Computed values

- Nb3W2Mo [P4mm]: r²SCAN volume 16.8 Å³ per atom
- Ca11LaAg8Ga4 [I4/mmm, tetragonal]: r²SCAN density of states within about 0.4 eV of the Fermi level 0.630 states/eV per atom
- Zn4STe3 [Cm, monoclinic]: evGW@r2SCAN theoretical band gap 1.85 eV
- ZrTiSe3Te [P3m1, trigonal], Nb-for-Ti substitution (Nb_Ti), 1/4 substitution: TASK density of states within about 0.4 eV of the Fermi level 0.334 states/eV per atom
- Ba2IrO4 [I4/mmm, tetragonal], Cs-for-Ba substitution (Cs_Ba), doped with 25% cesium: GGA-PBEsol density of states within about 0.4 eV of the Fermi level 0.567 states/eV per atom
- CaCuAs [P63/mmc]: mBEEF theoretical gap between filled and empty levels 0.184 eV
- hafnium molybdate (HfMo2O8) [P-3m1, trigonal], sheet, layer count 2: LAK mean electron mass 0.71 electron masses
- chromium sulfide chloride (CrSCl) [Pmmn, orthorhombic]: HLE17 net moment 1.00 μB per atom
- Ti6PdBi [Pm-3], neutral Ti vacancy, 32-atom cell: r²SCAN mean outward shift of the defect site's first shell of neighbours -0.014 Å, largest shift of a host atom 0.254 Å
- Fe2Co2Al7 (010) [C2/m, monoclinic], 11.1 Å thick: GGA-PBEsol mean distance to the nearest neighbour 2.364 Å, distance between the film's outermost nuclei 10.11 Å, shortest distance between two atoms 2.279 Å
- magnesium gallate (MgGa2O4) [R3m, rhombohedral]: r²SCAN density 5.276 g/cm³, mean distance to the nearest neighbour 1.931 Å, lattice constant a 5.880 Å, lattice constant c 14.37 Å, mean distance from Ga to its 4 nearest neighbours 1.954 Å [experiment: MgGa2O4 (spinel, Fd-3m): density = 5.298 g/cm³ (X-ray density)]
- AgCd2AlO4 [I-42m], (100) surface, 7.6 Å film: HSE12s theoretical smallest direct gap 1.867 eV
- NaGeSb [P63mc, hexagonal]: HSE theoretical widest gap near the Fermi level 0.366 eV, theoretical gap between filled and empty levels 0.366 eV
- SrCaS4 [P4/nbm, tetragonal]: r²SCAN shear modulus (Hill average) 34.74 GPa, Young's modulus (Hill average) 86.52 GPa, elastic constant C11 96.67 GPa, elastic constant C12 60.66 GPa, elastic constant C13 23.60 GPa, elastic constant C33 103.6 GPa
- CsK2AsO4 [I-42m, tetragonal]: r²SCAN theoretical smallest direct gap 4.269 eV
- In5Te2SeS2 [C2/m, monoclinic], neutral Se-on-Te antisite defect (Se_Te), supercell of 30 atoms: r2SCAN+SOC density of states within about 0.4 eV of the Fermi level 0.363 states/eV per atom
- Ba2TiMnSe6 [P-3m1], (10-10) surface, 18.0 Å film: r²SCAN (remark: not the ground state) work function 4.15 eV
- RbZnI3 (001) [C2/m, monoclinic], 5.8 Å thick: GGA-PBEsol surface energy 0.04 J/m²
- stannite Cu2ZnGeSe4 [I-42m], Ga substituting for Ge, 1 in 4: r²SCAN substitution energy -1.03 eV
- La2YLu3O9 [P3m1, trigonal], Sr-for-Lu substitution (Sr_Lu) (site 2 of 3), 1/9 substitution: r²SCAN lattice constant a 3.751 Å, lattice constant c 17.60 Å, mean distance from the doped site to its 4 nearest neighbours 2.467 Å, change in volume per atom 1.581 %
- SrCuBi [P63/mmc, hexagonal]: HSE (remark: doubtful: it includes the strain energy of another functional's geometry) energy of formation -0.69 eV per atom
- HfTi2Se6 [P-31m], sheet, 1 layer: rVV10 theoretical band gap 0.00 eV
- NbWTi2O8 [Cmm2, orthorhombic], neutral O vacancy defect (Vac_O) (site 4 of 4), supercell of 24 atoms: SG4 density of states within about 0.4 eV of the Fermi level 0.403 states/eV per atom
- BaCu2GaS4 (100) [I-42m, tetragonal], 12.7 Å thick: HSE work function 5.47 eV
- BaPd2Ge (11-20) [R-3m, rhombohedral], 4.4 Å thick: r²SCAN surface energy 0.81 J/m²
- Ge3Si2C [I-4m2, tetragonal]: LDA (remark: doubtful: it includes the strain energy of another functional's geometry) energy of formation 0.40 eV per atom
- Sr2IrAuC [P4/mmm], Si substituting for C, 1 in 6: OFR2 density of states within about 0.4 eV of the Fermi level 0.364 states/eV per atom
- MgCd2Hg2Te5 [Cm, monoclinic], Zn-for-Cd substitution (Zn_Cd) (site 2 of 2), 1/6 substitution: HSE theoretical widest gap near the Fermi level 0.857 eV, theoretical gap between filled and empty levels 0.857 eV
- Cu6Al [R-3m], (11-20) surface, 3.9 Å film: HISS density of states within about 0.2 eV of the Fermi level 0.279 states/eV per atom
- Cs3VO2S2 [Imm2], (100) surface, 16.3 Å film: r²SCAN electron affinity 1.59 eV
- HfTaSn2S8 [C2/m, monoclinic], Sb-for-Sn substitution (Sb_Sn), 1/4 substitution: r2SCAN+SOC (remark: doubtful: it includes the strain energy of another functional's geometry) substitution energy 1.24 eV
- LiIrF6 [R-3, rhombohedral]: HSE largest spin moment on one atom 1.391 μB